Q: What does PET-OMAD-S (machine-learned potential) give for rhombohedral Ge13Si [R3]?
A: The elastic stiffness c44 is 36.50 GPa, the Poisson's ratio (Voigt–Reuss–Hill average) is 0.245 and the HV (empirical estimate) is 6.117 GPa.

Q: What does MACE-MPA-0 (machine-learned potential) give for rhombohedral Ga4BAs3Sb2 [R3m]?
A: The lowest Γ-point phonon frequency excluding acoustic modes (imaginary reported as negative) is 36.46 cm-1.

Q: What does PBEsol give for orthorhombic Y3IrO [Cmcm]?
A: The bulk modulus B is 106 GPa.

Task: estimate the PBEsol result for trigonal CsCaSbBr6 [P312].
Answer: elastic stiffness c33 10.08 GPa, elastic stiffness c44 4.82 GPa, Poisson's ratio (Voigt–Reuss–Hill average) 0.347, polycrystalline longitudinal sound velocity 2.136 km s⁻¹, polycrystalline shear wave velocity 1.034 km s⁻¹ and Debye temperature ΘD from the average sound velocity 100.2 K

Task: estimate the LDA result for Ti substituting for Pu in PuPt2 [Fd-3m] (1 in 8) (remark: doubtful: it includes the strain energy of another functional's geometry).
Answer: substitutional energy 1.27 eV

Task: estimate the r2SCAN result for monoclinic AgGa2Al5 [C2/m].
Answer: density of states within about 0.4 eV of the Fermi energy 0.327 states/eV per atom

Task: estimate the PBEsol result for the cubic ScNiSn (110) surface [F-43m] (8.6 Å thick).
Answer: density of states within about 0.2 eV of the Fermi energy 0.715 states/eV per atom

Q: What does HSE06 give for the rhombohedral InSbSnS (11-20) surface [R3m] (7.1 Å thick)?
A: The electron affinity is 3.85 eV.

Q: What does PBEsol give for Hf3Zr5N8 [P3m1]?
A: The formation enthalpy is -1.88 eV per atom.

Task: estimate the optPBE-vdW result for a neutral Cu vacancy in BaCu [R-3m] (28-atom cell) (remark: doubtful: the average over energy may be far from the value at the Fermi level itself, and can even change the other way).
Answer: density of states within about 0.4 eV of the Fermi energy 0.809 states/eV per atom

Q: What does r2SCAN+rVV10 give for substitutional Cu on the Ni site (9-fold site) in trigonal MgScNi [P31m] (substitution level 1/9)?
A: The substitutional energy is 0.23 eV.

Q: What does HSEsol give for a 2D sheet of orthorhombic Pd2Se3 [Cmcm] (thickness 1 layer)?
A: The ionization energy is 5.57 eV.